Computed values

formula, space group, system, functional, remark, result
gas-phase reaction SiH3(OiPr) → SiH2 + iPrOH, -, -, transition-state theory on PBE0-D3(BJ), not checked against measurements; the saddle lies below the separated products, log10 of the high-pressure-limit rate constant in s⁻¹ at 200 °C -20.4; log10 of the high-pressure-limit rate constant in s⁻¹ at 300 °C -14.5; log10 of the high-pressure-limit rate constant in s⁻¹ at 400 °C -10.3
reaction AlH3(N(CH3)3)* → AlH2(N(CH3)3)* + H* on Al/Sc-terminated Al3Sc(111) precovered with 16.4 Al per nm², -, supercell area of 1.16 nm², harmonic transition-state theory on r²SCAN+rVV10//rev-vdW-DF2, "the same calculation in rev-vdW-DF2 missed its lab check on clean surfaces' barriers; the surface itself rearranges; the barrier may be too high, as the path starts above the reactants' lowest state; may be too fast, as any rise to the separated fragments isn't counted", "200 °C forward rate constant, log10(k/s⁻¹) 8.0; 300 °C forward rate constant, log10(k/s⁻¹) 8.8; 400 °C forward rate constant, log10(k/s⁻¹) 9.4"
silicon-rich amorphous SiN:H network in which H makes up 13% of the atoms (Si52N56H16 cell), -, "reaction Si-H + HF → Si-F + H2 of one molecule with one Si-H bond, cleavage of one 1.49 Å bond chosen for a low-lying product, between an attacked Si bonded to 1 H and 3 N and a leaving H bonded to 1 Si", rev-vdW-DF2 on r²SCAN+rVV10 geometries, not checked against measurements; the glass is a bond-switching model, pre-reaction complex (PRC) formation energy from the free gas molecule and the empty glass host -0.11 eV
w-GaN:Yb with Yb at 4.17% of cation sites, -, "zero external stress, random alloy modelled by one Ga46Yb2N48 SQS", DFT-r2SCAN, the same calculation in r2SCAN+rVV10 missed its lab check, "ε_∞,⊥ 5.45; high-frequency dielectric constant parallel to the c axis 5.60"
gas-phase reaction e + TiBr → Ti⁺ + Br + 2e, -, -, CCSD(T)//ωB97X-D3(BJ), "not checked against measurements; includes a large, rough spin-orbit shift", thermodynamic threshold (T = 0 K) 10.65 eV
wurtzite aluminum nitride, "P63mc, hexagonal", "oxygen–zirconium complex (O_N–Zr_Al), charge 0, Cs symmetry, atom: the defect's O, with 3 Al and 1 Zr as neighbours", DFT-r2SCAN, the ground state's spin is unsure, "on-site IFC along the stiffest principal axis (rest of the lattice fixed) 22.5 eV/Å²; on-site IFC (intermediate axis, other atoms fixed) 16.5 eV/Å²; on-site force constant along the softest direction (all other atoms fixed) 7.56 eV/Å²"
amorphous InGaZnO4 of low density (5.24 g/cm³), -, "O atom (bonded to 2 In and 1 Zn; 2.98 Å from the defect) at interstitial H (charge +1; as a hydroxyl; nearest metals Zn at 2.4 Å, Zn at 2.4 Å, In at 2.7 Å, In at 2.7 Å and In at 2.7 Å)", DFT-r2SCAN, such values missed their lab check; a learned potential made the glass, ¹⁷O QCC (C_Q) 5.16 MHz; quadrupolar asymmetry parameter η_Q 0.40
SiH/Mo5Si3(110) (Si-terminated), -, -, r²SCAN+rVV10//rev-vdW-DF2, the same calculation in rev-vdW-DF2 missed its lab check, energy of formation from SiH4(g) and H2(g) -0.55 eV
"2-cation-layer α-Ga2O3(11-20) slab (corundum, R-3c) in vacuum", -, "indices based on a 5.0 × 5.0 × 13.4 Å unit cell, bare surfaces", PBEsol on r²SCAN+rVV10 geometries, not checked against measurements; it may have no barrier to the lower form; only metastable, γ_surf (mean of both faces) 1.5 J/m²; energy relative to the bulk β (C2/m) phase 910.7 meV per cation; absolute vacuum-level difference between the two surfaces 0.00 eV
H-passivated Si(100)-2×1 with each dimer atom bonded to one H, -, "reaction Si-H* + butanal → Si-(butanal·H)*, at a gas pressure of 10 Pa, in a 1.18 nm² simulation cell", transition-state theory on r²SCAN+rVV10, this method missed its lab check on sticking probabilities, "Arrhenius activation energy at 250 °C, relative to the adsorbed state 1.08 eV; log10 of the first-order pre-exponential factor for reaction of the adsorbed species in s⁻¹ at 250 °C 11.6; common logarithm of the forward reaction rate coefficient (per second, from the adsorbed state) at 250 °C 1.2; common logarithm of the rate coefficient for the reverse process (per second) at 250 °C -10.5; log10 of the reactive sticking probability at 250 °C -12.8"
a-In–Ga–Zn–O with cation ratio In:Ga:Zn = 4:2:3, -, "In atom (bonded to 6 O at 2.03 to 2.37 Å), quenched sample no. 1, free of defects", r²SCAN with semicore states, "such values missed their lab check, which had only other elements; a learned potential made the glass", ¹¹⁵In C_Q -316 MHz
clean Ru(0001) vs. SiOCH modelled as methylated a-SiO2 with 2.8 Si-CH3/nm² and 1.4 OH/nm², -, "initial uptake of bis(ethylcyclopentadienyl)ruthenium after the inhibitor benzaldehyde (100 Pa; a full layer wherever it stays), p_precursor = 10 Pa", transition-state theory on optB88-vdW//r²SCAN+rVV10 (no better than guessing on published processes), "r2SCAN+rVV10 missed its lab check on sticking probabilities; first steps on ideal surfaces, not a film's selectivity; one patch of a glass that a learned potential made; the limits are for a further step that takes 1 s or no time; the slab may have a lower form; this approach missed its lab check on selectivity; uptake on Ru(0001) is rough; uptake on SiOCH is rough", "lower limit of the common logarithm of the Ru(0001)-to-SiOCH uptake-rate ratio at 150 °C -0.6; maximum log10 ratio of uptake rates, Ru(0001) over SiOCH, at 150 °C (upper bound) 3.1"
InCl3 on am-SiO2 with a surface OH concentration of 4.1×10¹⁴ cm⁻², -, 0.69 intact molecules per nm², r²SCAN+rVV10, "this method missed its lab check; one small patch, and a learned potential made the glass; counts from the monomer, though the vapour can be largely dimers; the surface is metastable, as it has a lower form", adsorption energy (negative if bound) -1.42 eV
Ru atom inserted into amorphous MgSiO3, -, "charge state q = 0, arithmetic mean over cells", HSE06 on r²SCAN geometries, not checked against measurements; a learned potential made the glass; a lower path may be missing, "E_m (10 Å, from lowest-energy site) 1.88 eV"
the reaction Al(N(CH3)2)3* + TiF4* → Al(N(CH3)2)3F* + TiF3* on Al-terminated Al3Ti(110), -, -, harmonic transition-state theory on r²SCAN+rVV10//rev-vdW-DF2, "the same calculation in rev-vdW-DF2 missed its lab check on barriers; may include the slab's own magnetism; only an estimate, as no saddle converged", "log10 of the reverse rate coefficient in s⁻¹ per surface site at 300 °C, for unit coverages of the reacting species 8.4"
amorphous In-Ga oxide (In:Ga = 1:5), -, "O atom (bonded to 3 Ga; 2.98 Å from the defect) at an O vacancy (charge 0; the missing O was bonded to 3 Ga; nearest metals Ga at 1.5 Å, Ga at 1.8 Å, Ga at 2.1 Å, Ga at 3.2 Å and Ga at 3.5 Å)", LAK on r²SCAN geometries, such values missed their lab check; a learned potential made the glass, ¹⁷O QCC (C_Q) 6.81 MHz